Computed values

r2SCAN + SOC gives electron carriers in Sr2Cu2S3 (C2/m) (remark: The undoped crystal's own electrons and holes change the coefficient by 10 μV/K or more up to 10¹⁸ per cm³ at 900 K, and the second set's often at heavier doping and lower temperature too. Those values hang on the gap, and on giving electrons and holes the same relaxation time. r2SCAN usually makes a gap too narrow. HSE06 gives these bands a gap of 1.84 eV) a Seebeck coefficient at 600 K and a carrier concentration of 1e+18 cm⁻³ of -564 uV/K, a Seebeck coefficient at 600 K and a carrier concentration of 1e+19 cm⁻³ of -368 uV/K, a Seebeck coefficient at 600 K and a carrier concentration of 1e+20 cm⁻³ of -182 uV/K and a Seebeck coefficient at 600 K and a carrier concentration of 1e+21 cm⁻³ of -46 uV/K.